First-principles data

## gaseous MoO2Cl(OH)⁺, doublet, cation of: chloro(hydroxo)dioxomolybdenum
ωB97X-D3(BJ) results
largest O-Mo-O angle: 112 degrees